Simulation summary

Q: What does HISS+SOC give for L12 Pt3Al (+1.6% (110) biaxial strain)?
A: The lowest q = 0 optical phonon frequency ν_opt (minus sign if imaginary) is 103.5 cm-1.